First-principles data

Q: What does r2SCAN+rVV10 give for BiHf$_{2}$ (C2/m)?
A: The energy of formation is -0.20 eV/atom.

Task: estimate the DFT-LDA result for Ga$_{4}$Cu$_{6}$S$_{9}$ (Cm).
Answer: energy of formation -0.54 eV/atom

Task: estimate the r2SCAN meta-GGA result for AlPdBa (Cmcm).
Answer: net moment 0.00 μB/atom

Q: What does DFT (PBEsol) give for ThRh2P2 (P4/nmm)?
A: The net moment is 0.00 μB/atom.

Task: estimate the r2SCAN meta-GGA result for calcite-type indium(III) borate.
Answer: net moment 0.00 μB/atom

Task: estimate the DFT code (LDA, charged gate) result for Cl|Si3|CN at −2% strain with 6×10¹² electrons per cm².
Answer: Stark shift of the gap 4 meV

Q: What does HSE06 hybrid DFT give for PbSi2O6 (P-31m)?
A: The calculated band gap is 2.74 eV.

Q: What does DFT (PBE) give for a (010)-oriented surface of Pt$_{2}$Li$_{5}$ (Cmmm) (another cut) (remark: perhaps lowered by a distortion)?
A: The surface energy is 0.60 J/m2.

Task: estimate the HSE06 with charge correction, band edges from PBE+U corrected to HSE06 result for the Sr defect in 3e16 cm⁻³ doped Ga$_{20}$In$_{16}$N$_{36}$ of thickness 400 nm.
Answer: level above the valence edge 0.7887 eV

Task: estimate the VASP (PBEsol, Makov-Payne) result for the Sn point defect in the Al$_{40}$Ga$_{4}$In$_{4}$N$_{48}$ host.
Answer: (+/−) depth 0.00101 eV and correlation energy U 0.0903 eV

Task: estimate the r2SCAN meta-GGA result for Al$_{8}$Cu$_{4}$Gd (I4/mmm).
Answer: density 5.34 g/cm³, energy above competing phases -11 meV/atom, cohesive energy 4.06 eV/atom and states at Fermi level 0.25 per eV per atom

Task: estimate the r2SCAN meta-GGA result for a (310)-oriented surface of Ni$_{2}$MgY$_{2}$ (P4/mbm) (no spin).
Answer: work function 3.40 eV